Calculations on an In atom (neighbours O at 2.05, 2.14, 2.20, 2.26 and 2.32 Å; nearest metal In at 3.29 Å; 3.48 Å from the defect) at an O vacancy (charge +1; the missing O was bonded to 3 In; nearest metals In at 2.3 Å, In at 2.4 Å, In at 2.8 Å, In at 3.0 Å and In at 3.2 Å) in a-In-Zn-O (cation ratio In:Zn = 5:1) with LAK on r²SCAN geometries (remark: not checked against measurements; a learned potential made the glass; it may ionize in a larger cell; the isotropic part lacks core polarization; this form is never the stable one in HSE06) yield an isotropic ¹¹⁵In hyperfine coupling of 128 MHz, a principal ¹¹⁵In hyperfine value (smallest in size) of 126 MHz, a principal ¹¹⁵In hyperfine value (middle in size) of 127 MHz and a principal ¹¹⁵In hyperfine value (largest in size) of 130 MHz.
With PBEsol on HSE06 geometries, we obtain for a substitutional technetium dopant in Si (charge 0, spin 1/2, about D2d symmetry, nucleus: Si with 4 Si at 2.35 to 2.36 Å, 3.86 Å from the atom with the most spin, mean of 4 alike) (remark: another electronic state than HSE06's; not a gapped ground state in this method) a net spin on the atom (in its Voronoi cell) of 0.003 electrons.
With CCSD(T)//ωB97X-D3(BJ), we obtain for the gas-phase dissociative electron attachment e⁻ + Ru(NMe2) → Ru⁻ + NMe2 (remark: not checked against measurements; an atom's spin-orbit lowering may be too small) a thermochemical threshold energy at 0 K of 1.27 eV.
Calculations on an interstitial Ga atom in borosilicate glass with a B:Si ratio of 4:15 (averaged over the lowest-energy site in each cell) with r2SCAN (remark: not checked against measurements; the glass is a bond-switching model; inside a band) yield a transition level above valence band (+3/+1) of -0.10 eV.
With HSE06 on r²SCAN+rVV10 geometries, we obtain for rock salt Al0.75Sc0.25N with Lu on 4.17% of the cation sites (stress-free, one quasi-random Al34Sc12Lu2N48 cell) (remark: not checked against measurements) a highest filled level relative to the wurtzite phase's (aligned at the anions) of 1.25 eV and a lowest empty level relative to the wurtzite phase's (aligned at the anions) of -0.90 eV.
With r²SCAN+rVV10//rev-vdW-DF2, we obtain for CO2 adsorbed on Al-terminated γ-TiAl(110) (remark: the same calculation in rev-vdW-DF2 missed its lab check on binding energies; the slab's lower magnetic state isn't used) a harmonic free energy of adsorption at 10 Pa (200 °C) of -0.08 eV, a harmonic free energy of adsorption at 10 Pa (300 °C) of 0.17 eV and a harmonic free energy of adsorption at 10 Pa (400 °C) of 0.41 eV.
Calculations on an iron interstitial in α-Ga₂O₃ (space group R3̄c, rhombohedral) (q = +2, 4 unpaired e⁻, directional avg., excl. free-carrier scattering) with PBEsol (partly with r²SCAN force constants) + T-matrix and Boltzmann transport (remark: the same calculation in r2SCAN missed its lab check on dopants that give free carriers; the defect's scattering is probably a little low; leaves out scattering by the defect's spin or reorientation) yield a threshold defect concentration (lowering the lattice thermal conductivity at 300 K by 10%) of 2.8e+19 cm⁻³ and a threshold defect concentration (lowering the lattice thermal conductivity at 300 K by 50%) of 5e+20 cm⁻³.
Calculations on interstitial H in non-crystalline In-Zn oxide of metal ratio In:Zn = 1:2 (charge +1, hydroxyl O bonded to Zn at 1.96, 2.02 and 2.03 Å, next O at 2.25 Å from H) with r2SCAN (remark: a learned potential made the glass; this method's wavenumbers just missed their lab check) yield a harmonic O-H stretch wavenumber of 3672 cm-1, a O-H bond length of 0.968 Å and a Bader charge of H of 0.59 e.